Simulation summary

1. Mo substituting for Co at the coincidence interface of Si-terminated CoSi2(111) with N-terminated WC-type TaN(0001), one solute atom per 0.86 nm², matched at 7:12 surface cells, rotated by 10.9°, TaN strained by -2.2% and -2.2%: RPBE (remark: not checked against measurements; an idealized interface, with no sites tried inside the TaN; a lower structure may exist; the clean interface may be only metastable) segregation energy from its most stable form, off the lattice sites beside an empty Co site, in bulk CoSi2 (negative if bound) (most stable site) -2.11 eV
2. W on the Co sublattice at the Σ5 (310)[001] symmetric tilt GB of CoSi<sub>2</sub> with the fluorite structure, one solute per 0.89 nm² of GB, occupying the most loosely packed Co site: DFT (r2SCAN) (remark: not checked against measurements; it has split into two defects; the solute relaxes over 1 Å off that site) segregation energy from its most stable form, off the lattice sites beside an empty Co site, in bulk CoSi2 (negative if bound) -2.57 eV